DFT results

Q: What does r2SCAN meta-GGA give for Nb-site La in hexagonal niobium diboride (1 out of 8)?
A: The lattice parameter a is 3.127 Å, the cell length c is 3.475 Å, the mean distance between the dopant and its 12 nearest neighbours is 2.593 Å and the relative change in volume per atom is 6.289 %.

Task: estimate the r2SCAN+D3(BJ) result for NbMoS2Se2 (P3m1).
Answer: lattice parameter a 3.314 Å and cell length c 12.57 Å

Task: estimate the r2SCAN+D3(BJ) result for In-site Cd (next to 1 In and 3 Se) in GaIn<sub>2</sub>Se<sub>3</sub> (C2/m) (1 out of 12).
Answer: lattice parameter a 11.14 Å, unit-cell parameter b 3.997 Å, cell length c 14.89 Å, mean distance between the dopant and its 4 nearest neighbours 2.690 Å and relative change in volume per atom 0.496 %

Q: What does r2SCAN meta-GGA give for P substituting for Sb in BaMg2SbBi (P3m1) (1 in 9)?
A: The lattice parameter a is 4.813 Å, the cell length c is 8.220 Å, the mean distance between the dopant and its 4 nearest neighbours is 2.699 Å and the relative change in volume per atom is -1.300 %.